{"formula": "TaPtGa", "sg": "#216", "case": "hole-type charge carriers", "xc": "HSE06 with spin–orbit coupling", "thermoelectric power at 600 K and a carrier density of 1e+18 cm⁻³ [μV/K]": 678, "thermoelectric power at 600 K and a carrier density of 1e+19 cm⁻³ [μV/K]": 480, "thermoelectric power at 600 K and a carrier density of 1e+20 cm⁻³ [μV/K]": 286, "thermoelectric power at 600 K and a carrier density of 1e+21 cm⁻³ [μV/K]": 125}